C30H20Cd3N14S12 in P-1, No. 2 / r2SCAN+rVV10 / electron DOS effective mass: 15 m0 / electron effective density of states (Nc) at 300 K: 1.5e+21 per cm³ / spacing of the two lowest CBs: 0.01 eV / hole mass: 11 m0 / m_dh*: 5.9 m0 / effective valence band density of states (300 K): 3.6e+20 per cm³